DFT results

According to detailed balance with unit sticking on optB88-vdW//rev-vdW-DF2, CH3CHCH2 adsorbed on Rh(111) (remark: the same calculation in rev-vdW-DF2 missed its lab check on binding energies) has a log10 of the desorption rate constant in s⁻¹ at 200 °C of 4.1, a log10 of the desorption rate constant in s⁻¹ at 300 °C of 6.3 and a log10 of the desorption rate constant in s⁻¹ at 400 °C of 7.8.

According to detailed balance with unit sticking on r2SCAN+rVV10//rev-vdW-DF2, CH₃Br on Si-terminated h-MoSi₂(101̄1) (remark: the same calculation in rev-vdW-DF2 missed its lab check on binding energies) has a log10 of the desorption rate constant in s⁻¹ at 200 °C of 10.6, a log10 of the desorption rate constant in s⁻¹ at 300 °C of 11.2 and a log10 of the desorption rate constant in s⁻¹ at 400 °C of 11.6.

At the detailed balance with unit sticking on RPBE//rev-vdW-DF2 level, the N₂/Mo(110) adsorption system (remark: the same calculation in rev-vdW-DF2 missed its lab check on binding energies) shows a log10 of the desorption rate constant in s⁻¹ at 200 °C of 8.3, a log10 of the desorption rate constant in s⁻¹ at 300 °C of 9.7 and a log10 of the desorption rate constant in s⁻¹ at 400 °C of 10.6.

At the detailed balance with unit sticking on optB88-vdW//rev-vdW-DF2 level, CH3CH2CH2CH3 adsorbed on Ru(0001) (remark: the same calculation in rev-vdW-DF2 missed its lab check on binding energies) shows a log10 of the desorption rate constant in s⁻¹ at 200 °C of 9.3, a log10 of the desorption rate constant in s⁻¹ at 300 °C of 10.4 and a log10 of the desorption rate constant in s⁻¹ at 400 °C of 11.1.

According to detailed balance with unit sticking on r2SCAN+rVV10//rev-vdW-DF2, the CH₂NH/W(110) adsorption system (remark: the same calculation in rev-vdW-DF2 missed its lab check on binding energies) has a log10 of the desorption rate constant in s⁻¹ at 200 °C of -15.9, a log10 of the desorption rate constant in s⁻¹ at 300 °C of -10.0 and a log10 of the desorption rate constant in s⁻¹ at 400 °C of -5.9.

According to detailed balance with unit sticking on rev-vdW-DF2, the SiHF₃/Ir(111) adsorption system (remark: this method missed its lab check on binding energies) has a log10 of the desorption rate constant in s⁻¹ at 200 °C of 13.3, a log10 of the desorption rate constant in s⁻¹ at 300 °C of 13.5 and a log10 of the desorption rate constant in s⁻¹ at 400 °C of 13.6.

According to detailed balance with unit sticking on rev-vdW-DF2, CH₂CNH* on Si-terminated IrSi(011) (setting with b < a < c) (remark: this method missed its lab check on binding energies) has a log10 of the desorption rate constant in s⁻¹ at 200 °C of -7.0, a log10 of the desorption rate constant in s⁻¹ at 300 °C of -2.5 and a log10 of the desorption rate constant in s⁻¹ at 400 °C of 0.6.

According to detailed balance with unit sticking on rev-vdW-DF2, AlBr₃/γ-TiAl(110) (Al-terminated) (remark: this method missed its lab check on binding energies) has a log10 of the desorption rate constant in s⁻¹ at 200 °C of -5.0, a log10 of the desorption rate constant in s⁻¹ at 300 °C of -1.3 and a log10 of the desorption rate constant in s⁻¹ at 400 °C of 1.3.

According to detailed balance with unit sticking on optB88-vdW//rev-vdW-DF2, cyclo[CH(SiH3)CHCHCHCH] adsorbed on Ru/Si-terminated CsCl-type RuSi(110) (remark: the same calculation in rev-vdW-DF2 missed its lab check on binding energies) has a log10 of the desorption rate constant in s⁻¹ at 200 °C of -3.1, a log10 of the desorption rate constant in s⁻¹ at 300 °C of 0.8 and a log10 of the desorption rate constant in s⁻¹ at 400 °C of 3.6.

At the detailed balance with unit sticking on optB88-vdW//rev-vdW-DF2 level, WF6 adsorbed on Si-terminated tetragonal WSi2(112) (remark: the same calculation in rev-vdW-DF2 missed its lab check on binding energies) shows a log10 of the desorption rate constant in s⁻¹ at 200 °C of 3.7, a log10 of the desorption rate constant in s⁻¹ at 300 °C of 5.7 and a log10 of the desorption rate constant in s⁻¹ at 400 °C of 7.0.

According to detailed balance with unit sticking on r2SCAN+rVV10//rev-vdW-DF2, adsorbed Al(CH₃)₂Cl on Al-terminated θ-CuAl₂(001) (remark: the same calculation in rev-vdW-DF2 missed its lab check on binding energies) has a log10 of the desorption rate constant in s⁻¹ at 200 °C of 2.5, a log10 of the desorption rate constant in s⁻¹ at 300 °C of 5.0 and a log10 of the desorption rate constant in s⁻¹ at 400 °C of 6.7.

At the detailed balance with unit sticking on r2SCAN+rVV10//rev-vdW-DF2 level, Co(iPr-amd)2 adsorbed on Si-terminated CoSi2(111) (iPr-amd: N,N'-diisopropylacetamidinate) (remark: the same calculation in rev-vdW-DF2 missed its lab check on binding energies; may be bound too weakly, as this method favours another spin) shows a log10 of the desorption rate constant in s⁻¹ at 200 °C of -5.8, a log10 of the desorption rate constant in s⁻¹ at 300 °C of -0.9 and a log10 of the desorption rate constant in s⁻¹ at 400 °C of 2.5.

At the detailed balance with unit sticking on rev-vdW-DF2 level, RuH₂(PF₃)₄ adsorbed on the (100) facet of RuAl with Al as the terminating layer (remark: this method missed its lab check on binding energies; some starts fell apart, so it may be short-lived) shows a log10 of the desorption rate constant in s⁻¹ at 200 °C of 11.5, a log10 of the desorption rate constant in s⁻¹ at 300 °C of 12.5 and a log10 of the desorption rate constant in s⁻¹ at 400 °C of 13.3.